DFT results

compound	symmetry	theory	cell volume per atom [Å3/atom]
MgIrSn	F-43m	r²SCAN	20.2
La1 Ru1 Si2	P2₁/m	r²SCAN	19.1
KHoTe4	P4/nbm	r2SCAN+rVV10	33.2
Mg1 Ni1 O2	P4/mmm	r2SCAN+U	9.2